Simulation summary

Formula; System; Functional; Remark; Result
fragmentation of adsorbed Co(CO)₃ into Co(CO)₂ and CO adspecies on Si-terminated CoSi₂(111); -; harmonic transition-state theory on r2SCAN+rVV10//rev-vdW-DF2; "the same calculation in rev-vdW-DF2 missed its lab check on barriers; no saddle, as the path falls straight to the products"; "log10 kf(200 °C) in s⁻¹ 11.9; log10 kf(300 °C) in s⁻¹ 11.9; log10 kf(400 °C) in s⁻¹ 11.9; lg(k_rev/s⁻¹) at 300 °C, site-normalised, unit coverages 0.2"
loss of one H atom from adsorbed CH₃C(C)CHC(CH₃)CHO to the Ru(10-11) surface, leaving CH₃C(C)CC(CH₃)CHO* and H*; -; harmonic transition-state theory on rev-vdW-DF2; this method missed its lab check on barriers; "log10 kf(200 °C) in s⁻¹ 7.1; log10 kf(300 °C) in s⁻¹ 8.2; log10 kf(400 °C) in s⁻¹ 9.0; lg(k_rev/s⁻¹) at 300 °C, site-normalised, unit coverages 4.2"
SiOC(CH₃)(CHC(CH₃)(O))* → acac* + Si* on the Mo(321) surface; acac: acetylacetonate; harmonic transition-state theory on r2SCAN+rVV10//rev-vdW-DF2; the same calculation in rev-vdW-DF2 missed its lab check on barriers; "log10 kf(200 °C) in s⁻¹ 12.1; log10 kf(300 °C) in s⁻¹ 12.2; log10 kf(400 °C) in s⁻¹ 12.2; lg(k_rev/s⁻¹) at 300 °C, site-normalised, unit coverages 5.6"
the reaction CH2CH* + O* → C2H2* + OH* on Rh(111); -; harmonic transition-state theory on r2SCAN+rVV10//rev-vdW-DF2; "the same calculation in rev-vdW-DF2 missed its lab check on barriers; a lower path, on which other bonds change too, may exist; the slab's lower magnetic state isn't used"; "log10 of the forward reaction rate per site in s⁻¹ at unit coverages and 200 °C 1.1; log10 of the forward reaction rate per site in s⁻¹ at unit coverages and 300 °C 3.2; log10 of the forward reaction rate per site in s⁻¹ at unit coverages and 400 °C 4.7; lg(k_rev/s⁻¹) at 300 °C, site-normalised, unit coverages 1.4"
reaction Mo((CH3)3CN)(NH3)* → Mo((CH3)3CNH)(NH2)* on Mo/N-terminated β-Mo2N(001); -; harmonic transition-state theory on rev-vdW-DF2; this method missed its lab check on barriers; "log10 kf(200 °C) in s⁻¹ 0.2; log10 kf(300 °C) in s⁻¹ 2.3; log10 kf(400 °C) in s⁻¹ 3.9"
surface dissociation step CH₃CH₂CH₂CH₃* + * → CH₃CH₂CH₂CH₂* + H* on Al/Rh-terminated RhAl(110); -; harmonic transition-state theory on r2SCAN+rVV10//rev-vdW-DF2; the same calculation in rev-vdW-DF2 missed its lab check on barriers; "log10 kf(200 °C) in s⁻¹ 4.3; log10 kf(300 °C) in s⁻¹ 5.7; log10 kf(400 °C) in s⁻¹ 6.7; lg(k_rev/s⁻¹) at 300 °C, site-normalised, unit coverages 7.7; log10 of the reaction probability per gas-surface collision at 300 °C -4.9"
the reaction cyclo[C(CHCH3)CHCHCHCH]* → cyclo[C(CH)CHCHCHCH]* + CH3* on Ni-terminated δ-Ni2Si(100) (axes b < a < c); -; harmonic transition-state theory on RPBE//rev-vdW-DF2; -; "log10 kf(200 °C) in s⁻¹ -4.1; log10 kf(300 °C) in s⁻¹ -1.0; log10 kf(400 °C) in s⁻¹ 1.1; lg(k_rev/s⁻¹) at 300 °C, site-normalised, unit coverages 5.4; log10 of the reaction probability per gas-surface collision at 300 °C -10.0"
reaction AlH3(N(CH3)3)* → AlH2(N(CH3)3)* + H* on Al-terminated θ-CuAl2(001) precovered with 8.2 Cl per nm²; cell cross-section 1.46 nm^2; harmonic transition-state theory on r2SCAN+rVV10//rev-vdW-DF2; "the same calculation in rev-vdW-DF2 missed its lab check on clean surfaces' barriers; the surface itself rearranges; the saddle has no imaginary mode on a rigid slab; the layer rearranges into a higher form than its reference, and a lower one may exist; may be too fast, as any rise to the separated fragments isn't counted"; "log10 kf(200 °C) in s⁻¹ 5.7; log10 kf(300 °C) in s⁻¹ 7.0; log10 kf(400 °C) in s⁻¹ 7.9"
scission of a ring bond in cyclo[CCCCHCHCH]*, yielding CCHCHCHCC*, on Ir(111); -; harmonic transition-state theory on optB88-vdW//rev-vdW-DF2; the same calculation in rev-vdW-DF2 missed its lab check on barriers; "log10 kf(200 °C) in s⁻¹ 2.5; log10 kf(300 °C) in s⁻¹ 4.4; log10 kf(400 °C) in s⁻¹ 5.7; log10 of the reverse rate constant in s⁻¹ at 300 °C -1.8"
loss of one Cl atom from adsorbed BHCl to the Ni(111) surface, leaving BH* and Cl*; -; harmonic transition-state theory on rev-vdW-DF2; "this method missed its lab check on barriers; the saddle has no imaginary mode on a rigid slab"; "log10 kf(200 °C) in s⁻¹ 7.5; log10 kf(300 °C) in s⁻¹ 8.4; log10 kf(400 °C) in s⁻¹ 9.0; lg(k_rev/s⁻¹) at 300 °C, site-normalised, unit coverages 6.3"
AlH(CH₃)F(ads) → AlH(CH₃)(ads) + F(ads) on Al-terminated Al₃Ta(110); -; harmonic transition-state theory on rev-vdW-DF2; this method missed its lab check on barriers; "log10 kf(200 °C) in s⁻¹ 6.9; log10 kf(300 °C) in s⁻¹ 8.1; log10 kf(400 °C) in s⁻¹ 8.9; lg(k_rev/s⁻¹) at 300 °C, site-normalised, unit coverages 13.1; log10 of the reaction probability per gas-surface collision at 300 °C 0.0"
dissociation of adsorbed cyclo[CH₂CH₂CH₂CH₂CH] into cyclo[CH₂CH₂CH₂CHCH]* and H* on Al/Sc-terminated Al₃Sc(111); -; harmonic transition-state theory on optB88-vdW//rev-vdW-DF2; the same calculation in rev-vdW-DF2 missed its lab check on barriers; "log10 kf(200 °C) in s⁻¹ 7.9; log10 kf(300 °C) in s⁻¹ 8.8; log10 kf(400 °C) in s⁻¹ 9.5; lg(k_rev/s⁻¹) at 300 °C, site-normalised, unit coverages 7.9"